{"compound": "4H-silicon carbide", "system": "Au-for-Si substitution (Au_Si), 4H polytype, charge -2, spin 1/2, on the hexagonal site of Si, about Cs symmetry, nucleus: C with 4 Si at 1.87 to 1.90 Å, 4.79 Å from the atom with the most spin, mean of 4 alike", "method": "r2SCAN on HSE06 geometries", "local spin population from Voronoi analysis [electrons]": 0.011}
{"compound": "monoclinic hafnium oxide", "space_group": "P2₁/c", "system": "F-La pair (F_O–La_Hf), charge -1, spin 1/2, on the O site with 3 Hf at a mean 2.08 Å, about C1 symmetry, nucleus: Hf with 7 O at 2.07 to 2.25 Å, 3.17 Å from the atom with the most spin", "method": "PBEsol on HSE06 geometries", "remark": "this charge is never the stable one", "local spin population from Voronoi analysis [electrons]": 0.151}
{"compound": "HZO", "space_group": "Pc", "system": "W-H pair (W_Hf–Hᵢ), polar orthorhombic phase, Hf and Zr in alternate (001) planes, charge +1, spin 1, about C1 symmetry, nucleus: W with 7 O at 2.03 to 2.21 Å and 1 H at 2.41 Å, part of the defect and with the most spin", "method": "r2SCAN on HSE06 geometries", "local spin population from Voronoi analysis [electrons]": 1.477}
{"compound": "β-Ga2O3", "space_group": "C2/m", "system": "Mg on Ga's site next to Si on Ga's site, charge +1, spin 1/2, on the Ga site with 4 O at a mean 1.84 Å and the Ga site with 6 O at a mean 2.00 Å, about C1 symmetry, nucleus: Mg with 6 O at 2.00 to 2.14 Å, part of the defect, 2.14 Å from the atom with the most spin", "method": "PBEsol on HSE06 geometries", "local spin population from Voronoi analysis [electrons]": -0.002}
{"compound": "silicon", "system": "substitutional Au dopant next to vanadium in an interstitial position, charge 0, spin 1, about C3v symmetry, nucleus: Si with 3 Si at 2.34 to 2.41 Å, 1 Au at 2.44 Å and 1 V at 2.74 Å, 2.74 Å from the atom with the most spin, mean of 3 alike", "method": "r2SCAN on HSE06 geometries", "local spin population from Voronoi analysis [electrons]": -0.037}
{"compound": "cubic Y2O3", "space_group": "Ia-3", "system": "Hf on Y's site next to a vacancy of Y, charge -1, spin 1/2, on the Y site with 6 O at a mean 2.28 Å and the Y site with 6 O at a mean 2.28 Å, about C1 symmetry, nucleus: Y with 6 O at 2.21 to 2.37 Å, 2.28 Å from the atom with the most spin", "method": "PBEsol on HSE06 geometries", "remark": "this charge is never the stable one", "local spin population from Voronoi analysis [electrons]": -0.010}
{"compound": "zinc-blende GaP", "space_group": "F-43m", "system": "Mg on Ga's site next to a vacancy of P, charge -1, spin 1/2, about Cs symmetry, nucleus: P with 4 Ga at 2.35 to 2.38 Å, 5.85 Å from the atom with the most spin, mean of 2 alike", "method": "r2SCAN on HSE06 geometries", "local spin population from Voronoi analysis [electrons]": 0.036}
{"compound": "monoclinic ZrO2", "space_group": "P21/c", "system": "Mo on Zr's site, charge 0, spin 1, about C1 symmetry, nucleus: Zr with 7 O at 2.05 to 2.28 Å, 3.43 Å from the atom with the most spin", "method": "DD-PBE0 on HSE06 geometries", "local spin population from Voronoi analysis [electrons]": 0.005}